{"formula": "Mg₇Zn₅₆GeO₆₄", "sg": "Cm, #8", "xc": "r²SCAN", "enthalpy of formation [eV/atom]": -1.76}
{"formula": "Pt₁₇MoO₃₆", "sg": "P3̄m1, #164", "xc": "HSE", "computed bandgap [eV]": 1.76}
{"formula": "Ba₄Y₂Cu₆NiO₁₅", "sg": "Amm2, #38", "xc": "r²SCAN", "enthalpy of formation [eV/atom]": -1.99}
{"formula": "Be₂PH", "sg": "R3̄m, #166", "xc": "HSE", "V/N [Å3/atom]": 12.0}